At the r2SCAN level, Si on the Ru sublattice at the Σ7 (321)[-111] symmetric tilt GB of CsCl-ordered RuAl (Ru substitutional site, 2.1 Å off the boundary plane, 1 solute/1.00 nm²) (remark: not checked against measurements) shows an E_seg vs. substitutional solute in bulk RuAl (E_seg < 0: segregation favored) of -0.83 eV. At the HISS level, As on Si's site next to As on Si's site in diamond cubic Si [Fd-3m] (net spin 1 μB at charge +1 and 0 μB at charge 0) (remark: it has rearranged away from the named sites; the pair isn't bound at some charges; such values missed their lab check) shows a vertical luminescence energy for conduction-band electron capture, initial defect charge +1 of 0.18 eV, a vertical absorption energy for exciting an electron from the defect at charge 0 to the conduction band of 1.12 eV, an E_em for hole capture at q = 0 (vertical, if radiative) of 0.30 eV and a vertical optical ionization energy, hole to the valence band, initial charge state +1 of 1.24 eV. At the rev-vdW-DF2 level, Re_2 cluster on 1L-MoSe2 (lowest-energy structure found, unreacted with the surface) (remark: the same calculation in r2SCAN+rVV10 missed its lab check; rests on an intact structure that is metastable against reacting with the surface) shows an E_b = [n E_adatom/slab − E_cluster/slab − (n − 1) E_slab]/n of 1.74 eV, a dissociation energy for loss of one atom as an isolated adatom of 3.49 eV, an excess energy per atom relative to the bulk metal of 4.95 eV and a mean adsorption energy per atom relative to free atoms (positive = exothermic) of 3.13 eV. At the HSE06-D3(BJ)//r²SCAN+rVV10 level, the reaction O-AlMe(OiPr)* + NH3 → O-AlMe(NH2)* + iPrOH (co-reactant's ligand exchange; following O-H* + AlMe2(OiPr) → O-AlMe(OiPr)* + CH4; the grafted Al is bonded to one O and one OH of the surface) on α-cristobalite SiO2(101) surface with 4.9 single silanol groups/nm² (slab area 1.63 nm² per cell) (remark: not checked against measurements) shows a reaction energy from separated reactants to separated products at the most favorable site found of 0.79 eV and a reaction energy from isolated reactants to adsorbed products (before desorption) of -0.24 eV.